{"compound": "TiVRhGa", "space_group": "F-43m, No. 216", "system": "(110)-oriented surface, 4.3-Å-thick slab", "method": "r2SCAN", "net magnetization [Bohr magnetons per atom]": 0.77}
{"compound": "Rb3TeF", "space_group": "Pm-3m", "method": "r2SCAN", "shear modulus (VRH average) [GPa]": 12.97, "E_VRH [GPa]": 32.17, "elastic stiffness constant C11 [GPa]": 42.21, "elastic stiffness constant C12 [GPa]": 9.85, "elastic stiffness constant C44 [GPa]": 11.19, "polycrystalline Poisson's ratio ν (Hill average)": 0.240}